Simulation summary

Ba2In3Sn in Cm
functional: PET-OMAD-S (machine-learned potential)
remark: doubtful: it relaxed to a cell whose proportions differ from the given one's by over 8%
lowest optical phonon at the zone centre (negative if imaginary): 56.16 cm⁻¹

MoNi in Pmma
functional: MACE-MPA-0 (machine-learned potential)
lowest optical phonon at the zone centre (negative if imaginary): 51.37 cm⁻¹

CaZrTiPt2 in I-4m2
functional: PBEsol+DMFT
theoretical band gap: 0.00 eV

Al2PSbO8 in Cmmm
functional: DFT-LDA
formation energy: -2.58 eV/atom